Calculated properties

Within AM05, Sn substituting for Al (site 4 of 4) in Ga4Al4AsSb7 [Cm] (1 in 12) (remark: doubtful: it includes the strain energy of another functional's geometry) is found to have a substitution energy E_sub of 0.66 eV.

Within LDA, substitutional cadmium on the indium site (site 1 of 3) in monoclinic Ga3In3P2Sb4 [Cm, No. 8] (sublattice concentration 1/9) (remark: doubtful: it includes the strain energy of another functional's geometry) is found to have a substitution energy E_sub of 0.38 eV.

Within HSE06, substitutional aluminum on the germanium site (site 2 of 3) in orthorhombic Ge4InPd3Sr2 [C222, No. 21] (sublattice concentration 1/12) is found to have a substitution energy E_sub of -0.47 eV.

Substitutional chlorine on the sulfur site (site 5 of 7) in monoclinic S7SeTaW3 [Pm, No. 6] (sublattice concentration 1/28) was studied in HSE06+D3(BJ) (remark: doubtful: it includes the strain energy of another functional's geometry), where its substitution energy E_sub equals -0.21 eV.

Within PBEsol, substitutional cadmium on the calcium site (site 2 of 3) in tetragonal Ca6Mg2Sr [P4/mmm, No. 123] (sublattice concentration 1/24) is found to have a substitution energy E_sub of -0.33 eV.

Within r²SCAN, Pb substituting for Ta in Ta2NbN3 [P63/mmc] (1 in 16) is found to have a substitution energy E_sub of 6.45 eV.

Li substituting for Ir in IrPd7 [Fm-3m] (1 in 4) was studied in PBEsol, where its substitution energy E_sub equals -1.00 eV.

Within PBEsol, substitutional nitrogen on the oxygen site (3-fold site) in monoclinic InO6SbSr2 [C2/m, No. 12] (sublattice concentration 1/18) is found to have a substitution energy E_sub of 5.09 eV.

K substituting for Ba in Ba2Pt6GaGe [R-3m] (1 in 6) was studied in PET-OMat-S (machine-learned potential), where its substitution energy E_sub equals 1.71 eV.

Within r²SCAN, Mg substituting for Ca (15-fold site) in Ca2Ni12P7 [P-6] (1 in 4) is found to have a substitution energy E_sub of 1.41 eV.

Cl substituting for B in α-MoB2 [P6/mmm] (1 in 16) was studied in r²SCAN, where its substitution energy E_sub equals 4.54 eV.

Substitutional germanium on the silicon site in tetragonal AlNaSi [P4/nmm, No. 129] (sublattice concentration 1/8) was studied in PBEsol, where its substitution energy E_sub equals -0.29 eV.

Within r²SCAN, substitutional cobalt on the nickel site in monoclinic NbNiTe5 [P21/m, No. 11] (sublattice concentration 1/4) (remark: doubtful: it includes the strain energy of another functional's geometry) is found to have a substitution energy E_sub of 0.48 eV.

Within GAM, substitutional indium on the zinc site (site 1 of 3) in monoclinic ordered Hg0.4Zn0.6Se0.6Te0.4 [Cm, No. 8] (sublattice concentration 1/9) (remark: doubtful: it includes the strain energy of another functional's geometry) is found to have a substitution energy E_sub of 0.61 eV.

P substituting for Sn in rock-salt SnSe [Fm-3m] (1 in 16) was studied in r²SCAN (remark: doubtful), where its substitution energy E_sub equals 1.84 eV.

Substitutional nitrogen on the oxygen site in rhombohedral NbOZr3 [R-3m, No. 166] (sublattice concentration 1/7) was studied in r2SCAN+D3(BJ)-ATM, where its substitution energy E_sub equals 1.62 eV.